DFT results

orthorhombic Ta8W7Au6(0 0 1) slab (Fmmm) / RPBE (remark: on (001), next to Au and Ta) / transition-state energy for splitting H2 in RPBE: 0.81 eV / energy of H2's fragments side by side in RPBE: 0.45 eV
tetragonal Co3Ga4(0 0 1) slab (I-4m2) / RPBE (remark: on the first side of (001), nearest to Ga, at a higher saddle than the lowest, with the bond at 0.86 Å) / transition-state energy for splitting H2 in RPBE: 0.36 eV
rhombohedral TiPt6Sn(0001) slab (R-3m) / RPBE (remark: on (0001), nearest to Pt) / transition-state energy for splitting H2 in RPBE: 0.26 eV / energy of H2's fragments side by side in RPBE: -0.19 eV